Simulation summary

Sc3Pd2Al3Si (P-62m), (10-10) surface, 6.1 Å film by GGA-PBEsol -> vacuum work function 3.64 eV
ordered Ta₀.₅Nb₀.₅C (R3m, rhombohedral), (112̄0)-oriented surface, 9.3 Å film by GGA-PBEsol -> vacuum work function 3.97 eV
Nb₂HfSi₂ (P4/mbm, tetragonal), (100)-oriented surface, 6.8 Å film by GGA-PBEsol -> vacuum work function 4.20 eV
Sn₆Au₂Pd, (100)-oriented slab, about 10 Å thick (on the ordered crystal's own axes) by HSE -> vacuum work function 4.43 eV